{"formula": "SnTaNbSO5", "sg": "Cm", "xc": "revTPSS", "remark": "doubtful: it includes the strain energy of another functional's geometry", "alloy formation enthalpy from the Cm parent compounds SnTaNbO6 and SnTaNbS6 [meV per atom]": 20.99}